- cobalt iron osmium oxide (Co<sub>2</sub>FeOsO<sub>6</sub>) (No. 146): r2SCAN+U maximum magnetic moment on an individual atom 3.86 μ_B, saturation magnetization 0.22 T
- Li<sub>2</sub>Y<sub>2</sub>Ge<sub>2</sub>Mo<sub>9</sub>O<sub>24</sub> (No. 156): r2SCAN+rVV10 compression modulus 152 GPa
- Mn4CN (P-6m2): r2SCAN mean atomic volume 10.9 Å3/atom
- sodium lutetium germanide (NaLuGe) (No. 62): r2SCAN magnetic moment 0.00 μB/atom
- Ga<sub>2</sub>GeO<sub>5</sub> (No. 2): r2SCAN density 5.74 g/cm3, formation energy with respect to competing phases 12 meV atom⁻¹, energy of cohesion 4.94 eV per atom; vs observed: Ga2GeO5 (Pnnm): density 4.98 g/cm³
- IrO3F (P21/c): r2SCAN+rVV10 density 7.31 g/cm3, formation energy with respect to competing phases 28 meV atom⁻¹, energy of cohesion 4.27 eV per atom, N(E<sub>F</sub>) 0.43 per eV per atom
- yttrium silver tantalum telluride (YAgTa<sub>2</sub>Te<sub>6</sub>) (No. 11): r2SCAN+rVV10 mean atomic volume 27.1 Å3/atom
- Fe5Co3Ni2 (R-3m): r2SCAN formation energy -0.10 eV per atom